Computed values

compound, symmetry, system, theory, remark, result
rhombohedral Ag1 Sc1 Te2 (11-20), "R3m, rhombohedral", t_film = 6.3 Å, HISS+SOC, -, calculated band-gap energy 1.9 eV
Au2In2SnBi, R3m, "neutral Bi-on-In antisite (4-fold site), 24-atom cell, from the pure elements", LDA, doubtful: it includes the strain energy of another functional's geometry, defect formation energy 0.4 eV
rhombohedral Hf1 N2 Sc1 (11-20), "R-3m, rhombohedral", t_film = 7.9 Å, r²SCAN, -, calculated band-gap energy 0.0 eV
trigonal Bi1 K3 O9 Ta2, "P-3m1, trigonal", "W substituting for Ta (W(Ta)), site fraction 1/4", DD-RSH-CAM, -, calculated energy separation between the highest filled and lowest empty states 1.300 eV; total magnetic moment per cell 0.999 Bohr magnetons; maximum local spin moment 0.262 Bohr magnetons
tetragonal Ca1 Pt2 Sc1 Ti1 (100), "I-4m2, tetragonal", t_film = 13.1 Å, HSE, -, workfunction 3.3 eV
tetragonal La4 Sc1 (110), "I4/mmm, tetragonal", t_film = 5.1 Å, HSE, -, DOS near EF (about ±0.2 eV) 1.371 states/eV per atom
MnP-type palladium monosilicide, "Pnma, orthorhombic", "In substituting for Pd (In(Pd)), site fraction 1/16", r²SCAN, -, DOS near EF (about ±0.4 eV) 0.305 states/eV per atom
tetragonal Pd1 Pt4 Zn5 (110), "P4/mmm, tetragonal", t_film = 8.0 Å, HSE, -, calculated band-gap energy 0.0 eV
ScTi2Al4, I4/mmm, "Hf substituting for Ti, 1 in 8", PET-MAD-S 1.6 (machine-learned potential), -, energy of substitution 0.3 eV
triclinic Ag3 Ca4 Mg1 Sr4, "P1, triclinic", -, r²SCAN, -, formation energy -0.1 eV per atom
tetragonal Nb1 Se1 Si1, "P4/nmm, tetragonal", "isolated sheet, 2 layers thick", HSE06+D3(BJ), -, DOS near EF (about ±0.2 eV) 0.308 states/eV per atom
SrMgZn2F8, Cmmm, -, HSE, -, calculated minimum direct energy gap 7.291 eV
rhombohedral tungsten diboride (WB2), "R-3m, rhombohedral", "(11-20) surface, t_film = 4.5 Å", r2SCAN+SOC, -, workfunction 5.0 eV
trigonal Cd2 Mg1 Te3, "P3m1, trigonal", "Bi substituting for Te (Bi(Te)) (site 3 of 6), site fraction 1/18", r²SCAN, "doubtful: the moment doesn't fit the electron count, so bands are partly filled on this k-mesh", total magnetic moment per cell 0.556 Bohr magnetons; maximum local spin moment 0.142 Bohr magnetons
monoclinic C6 Hf1 Y4 Zr1, "C2/m, monoclinic", -, GGA-PBEsol, -, mean atomic volume 15 Å3/atom
tetragonal Sc1 Si1 Ti1 (001), "P4/nmm, tetragonal", t_film = 7.2 Å, HSE, -, DOS near EF (about ±0.2 eV) 0.368 states/eV per atom